{"compound": "amorphous WO3 with 4.1 OH per nm² (a model of tungsten's native oxide) on which MoOF4 has reacted with a surface O-H* to give O-MoOF3* and HF", "system": "H2 adsorbed, cell footprint 1.46 nm²", "method": "r²SCAN+rVV10", "remark": "one patch of a glass that a learned potential made; the precursor's own reaction is doubtful", "minimum H(molecule)–O(surface) distance [Å]": 2.71, "total Bader charge of the adsorbed molecule [e]": 0.01}
{"compound": "hydroxylated monoclinic ZrO2(-111), with 4.5 bridging OH per nm²", "system": "tetrakis(dimethylamido)zirconium adsorbed on a full inhibitor layer of butanethiol (bound by BuSH + OH* → C4H9S* + H2O; 3.0 per nm²), 1.33 nm² cell", "method": "optB88-vdW//r²SCAN+rVV10", "remark": "not checked against measurements", "molecular adsorption energy (negative if bound) [eV]": -1.16}
{"compound": "amorphous HfO2 with 6.7 OH/nm²", "system": "reaction HfCl4 → HfCl3* + Cl* at a full inhibitor layer of 1-hexyne (bound by BuCCH + OH* → C6H9* + H2O; 5.0 per nm²), less one molecule per cell,, cell footprint 1.19 nm²", "method": "HSE06-D3(BJ)//r²SCAN+rVV10", "remark": "not checked against measurements; one patch of a glass that a learned potential made; the top may be a constrained point on the way into the layer", "apparent barrier (transition state vs. separated reactants) [eV]": -0.37, "change in transition-state energy due to the inhibitor (inhibited − uninhibited, most favorable site on each) [eV]": 2.00}
{"compound": "bare Cu(111) surface", "system": "tetraisopropoxohafnium adsorbed on a full inhibitor layer of acetic acid (bound by AcOH → C2H3O2* + ½ H2; 6.7 per nm²), less one molecule per cell,, cell footprint 1.48 nm²", "method": "transition-state theory on r²SCAN+rVV10", "remark": "not checked against measurements; with estimated vibrations", "activation energy of non-dissociative desorption at 250 °C (Arrhenius) [eV]": 0.79, "log10 of the prefactor of molecular desorption in s⁻¹ at 250 °C": 19.9, "base-10 logarithm of the rate constant for desorption of the intact molecule in s⁻¹ at 150 °C": 10.4, "base-10 logarithm of the rate constant for desorption of the intact molecule in s⁻¹ at 250 °C": 12.2}
{"compound": "TiN(111), with a full layer of O in the places of the next N, and H on one O in three, carrying the product of O-H* + Ru(EtCp)(NC4H4) → O-Ru(EtCp)* + pyrrole", "system": "H2 adsorbed, cell footprint 0.93 nm²", "method": "optB88-vdW//r²SCAN+rVV10", "remark": "not checked against measurements; the precursor's own reaction is doubtful", "molecular adsorption energy (negative if bound) [eV]": -0.14}
{"compound": "bare W(110) surface", "system": "reaction [C6H5FN]* + MoCl5 → Cl* + [C6H5FN]MoCl4* at a full inhibitor layer of FC6H4NH2 (bound by FC6H4NH2 → C6H5NF* + ½ H2; 2.7 per nm²), cell footprint 1.48 nm²", "method": "r²SCAN+rVV10", "remark": "not checked against measurements; from a constrained structure, not a true saddle", "apparent barrier (transition state vs. separated reactants) [eV]": -1.01}
{"compound": "bare Ru(0001)", "system": "reaction Co(CO)3(NO) → Co(CO)3* + NO* at a full inhibitor layer of (dimethylamino)trimethylsilane (bound by SiMe3(NMe2) → SiC5H14N* + ½ H2; 1.9 per nm²), 1.57 nm² cell", "method": "rev-vdW-DF2//r²SCAN+rVV10", "remark": "not checked against measurements; the inhibitors move aside, over an unknown barrier", "energy change of reaction from isolated reactants to adsorbed products [eV]": -3.04}
{"compound": "amorphous Al2O3 with 7.2 OH/nm²", "system": "reaction C10H23OSi* + H2 → C10H24OSi + H* at a full inhibitor layer of (dimethylamino)dimethyl(octyl)silane (bound by SiMe2(nOct)(NMe2) + H* → SiC10H23* + C2H7N; 2.7 per nm²), 1.11 nm² periodic slab, gas held at 10 Pa", "method": "transition-state theory on rev-vdW-DF2//r²SCAN+rVV10", "remark": "r2SCAN+rVV10 missed its lab check on layers' densities and losses; crowded by its periodic images; includes a surface proton's move; one patch of a glass that a learned potential made; the slab has a lower form", "Arrhenius activation energy at 250 °C, relative to the adsorbed state [eV]": 1.73, "log10 k_fwd (k_fwd in s⁻¹, adsorbed reactant) at 250 °C": -5.1}
{"compound": "H-passivated Si(110) with a single H bonded to every outermost Si atom", "system": "HfCl4 adsorbed, cell footprint 1.25 nm²", "method": "transition-state theory on optB88-vdW//r²SCAN+rVV10", "remark": "not checked against measurements", "base-10 logarithm of the rate constant for desorption of the intact molecule in s⁻¹ at 150 °C": 11.5, "base-10 logarithm of the rate constant for desorption of the intact molecule in s⁻¹ at 250 °C": 12.4, "base-10 logarithm of the rate constant for desorption of the intact molecule in s⁻¹ at 350 °C": 13.0}
{"compound": "amorphous Si3N4 with 4.3 NH2 and 4.3 NH per nm², carrying the product of N-H* + MoO2(acac)2 → N-MoO2(acac)* + Hacac", "system": "reaction MoO2(acac)* + H2 → MoHO(OH)(acac)*, 2.33 nm² cell", "method": "r²SCAN+rVV10", "remark": "one patch of a glass that a learned potential made; the precursor's own reaction is doubtful; the reference surface relaxed to a lower form; the slab has a lower form", "d_TS(H–O) of the bond formed in the reaction [Å]": 1.25, "d_TS(Mo–H) of the bond formed in the reaction [Å]": 1.95, "H-H separation in the transition state, bond broken in the reaction [Å]": 1.05, "lower bound on ν_imag of the transition state [cm-1]": 1457}
{"compound": "Ge(100)-(2×1) with two H per dimer, one on each dimer atom", "system": "reaction Ge-H* + HfCl4 → Ge-Cl* + HfHCl3, 1.28 nm² periodic slab, gas held at 10 Pa", "method": "transition-state theory on ωB97M-V//r²SCAN+rVV10", "remark": "not checked against measurements", "E_a,des of the gaseous product at 250 °C (Arrhenius) [eV]": 0.73, "log10 k_des (k_des in s⁻¹) for the gaseous product at 250 °C": 10.4}
{"compound": "bare cubic TaN(100), distorted", "system": "reaction HfCl4 → HfCl3* + Cl* at a full inhibitor layer of butylphosphonic acid (bound by BuPO3H2 → PC4H10O3* + ½ H2; 5.2 per nm²), 1.54 nm² periodic slab, gas held at 10 Pa", "method": "transition-state theory on optB88-vdW//r²SCAN+rVV10", "remark": "not checked against measurements; a structure isn't fully relaxed; from a constrained structure, not a true saddle; its electronic state is in doubt; the ideal slab's distortion is peculiar to this cell; with estimated vibrations", "log10 k_fwd (k_fwd in s⁻¹, adsorbed reactant) at 250 °C": -53.2}
{"compound": "amorphous SiO2 with 4.1 OH per nm²", "system": "reaction Mo(MeCp)(CO)2(NO) → Mo(MeCp)(CO)(NO)* + CO (Mo(MeCp)(CO)2(NO) = dicarbonyl(methylcyclopentadienyl)(nitrosyl)molybdenum) at a full inhibitor layer of (dimethylamino)trimethylsilane (bound by SiMe3(NMe2) + H* → SiC3H9* + C2H7N; 2.8 per nm²), less one molecule per cell,, 1.45 nm² cell", "method": "HSE06-D3(BJ)//r²SCAN+rVV10", "remark": "not checked against measurements; one patch of a glass that a learned potential made; the slab has a lower form", "energy change of reaction from isolated reactants to adsorbed products [eV]": 0.88, "reaction energy including product desorption, relative to the separated reactants [eV]": 1.07}
{"compound": "AlN(0001), with NH2 on three in four of the top Al atoms and NH3 on the rest, carrying the product of N-H* + Ru(EtCp)(dmpd) → N-Ru(EtCp)* + Hdmpd", "system": "reaction Ru(EtCp)* + H2 → RuH* + EtCpH, cell footprint 1.00 nm²", "method": "r²SCAN+rVV10", "remark": "not checked against measurements; the polar slab has an unscreened field; the precursor's own reaction is doubtful", "energy change of reaction from isolated reactants to adsorbed products [eV]": 0.85}
{"compound": "wurtzite-structure (B4) CoO(0001) with 5.7 bridging OH per nm², standing in for the native oxide of cobalt", "system": "reaction Ru(tmm)(CO)3 → C7H5O3Ru* + H* (by C-H scission, and then H2O leaves to the gas; Ru(tmm)(CO)3 = tricarbonyl(trimethylenemethane)ruthenium) at a full inhibitor layer of butanethiol (bound by BuSH + OH* → C4H9S* + H2O; 5.7 per nm²), less one molecule per cell,, cell footprint 1.40 nm²", "method": "optB88-vdW//r²SCAN+rVV10", "remark": "not checked against measurements; from a constrained structure, not a true saddle; the highest top is that of the by-product's leaving; the true top may be higher; this method nearly closes the oxide's gap", "apparent barrier (transition state vs. separated reactants) [eV]": 2.69, "E_a from the adsorbed state [eV]": 3.35, "energy of an earlier top, at which the bonds change (relative to the separated reactants) [eV]": 1.93}
{"compound": "bare Pt(111) surface", "system": "reaction Ru(tmm)(CO)3 → Ru(tmm)(CO)3* (between the inhibitors; Ru(tmm)(CO)3 = tricarbonyl(trimethylenemethane)ruthenium) at a full inhibitor layer of pyridine (bound by pyridine → C5H4N* + ½ H2; 4.2 per nm²), less one molecule per cell,, 1.67 nm² periodic slab, gas held at 10 Pa", "method": "transition-state theory on rev-vdW-DF2//r²SCAN+rVV10", "remark": "not checked against measurements; from a constrained structure, not a true saddle; the inhibitors move aside, over an unknown barrier; the top may be a constrained point on the way into the layer; with estimated vibrations", "log10 k_fwd (k_fwd in s⁻¹, adsorbed reactant) at 250 °C": 1.9}
{"compound": "model native oxide of Mo: a-MoO3, 4.1 OH nm⁻²", "system": "reaction O-H* + HfCl4 → O-HfCl3* + HCl at a full inhibitor layer of pyridine (bound by pyridine → C5H4N* + H*; 2.0 per nm²), cell footprint 1.46 nm²", "method": "optB88-vdW//r²SCAN+rVV10", "remark": "not checked against measurements; from a constrained structure, not a true saddle; its electronic state is in doubt; one patch of a glass that a learned potential made", "apparent barrier (transition state vs. separated reactants) [eV]": -1.33, "E_a from the adsorbed state [eV]": 0.73, "change in transition-state energy due to the inhibitor (inhibited − uninhibited, most favorable site on each) [eV]": -0.67}